With HSE12, we obtain for FeCo3N [Pm-3m] a magnetization M of 1.63 Bohr magnetons per atom.

With vdW-DF-cx, we obtain for Cd3Pb2Se5 [Imm2] (remark: doubtful: it relaxed to a cell whose proportions differ from the given one's by over 8%) an effective mass of electrons of 0.58 m0.

Calculations on Ca2InGaN2 [P4mm] with RPA@r2SCAN yield an E_form of -0.68 eV/atom.

Calculations on IrNTe [P2_1/c] with DFT-PBEsol yield a G_Hill of 101.6 GPa, a VRH-averaged elastic modulus E of 260.5 GPa, a Hill-averaged Poisson ratio of 0.282, an isotropic aggregate V_P of 5.264 km s⁻¹, an isotropic aggregate V_S of 2.900 km s⁻¹ and a Debye temperature from elastic wave velocities of 387.6 K.

With HLE17, we obtain for C2H6Hg [P2_1/c] an effective mass of electrons of 1.49 m0.

Calculations on Rb2AuBi [Cmcm] with PET-OMat-S (machine-learned potential) yield a cell volume per atom of 41.5 Å³ per atom.

With AM05, we obtain for InTaNi2 [P4/mmm] (on the lattice of AlTaNi2) a DOS within ~0.2 eV of E_F of 0.722 states/eV per atom and an average electron speed at the Fermi level of 4.676 10⁵ m/s.

With PET-OMAD-S+D3(BJ) (machine-learned potential), we obtain for C4H6Se2 [P2_1/c] (remark: doubtful: it relaxed to a cell whose proportions differ from the given one's by over 8%) a cell volume per atom of 11.3 Å³ per atom.

With DFT-PBEsol, we obtain for MgLa2Co2 [Cmmm] (+1.2% uniaxial strain along [001]) a DOS within ~0.2 eV of E_F of 1.154 states/eV per atom, a spin polarization P close to the Fermi level of -29.66 %, a max. atomic spin moment m_s of 0.866 Bohr magnetons, an energy difference ΔE with respect to the unstrained lattice of 0.209 meV/atom and a uniaxial normal stress (compression negative) of 0.509 GPa.

With MACE-MPA-0 (machine-learned potential), we obtain for Sc2Ti2BiSb [Cmmm] an ω_max(Γ) of the simulation cell of 203.1 cm-1 and a relative energy E_rel (reference: I4mm ordering) of 2.167 meV/atom.

Calculations on Zr4RuAlC2 [P-6m2] with SCAN yield a DOS within ~0.2 eV of E_F of 0.606 states/eV per atom.

With DFT (r2SCAN), we obtain for BaSr3O3 [Imm2] a hole effective mass (harmonic mean over directions) of 0.591 m0.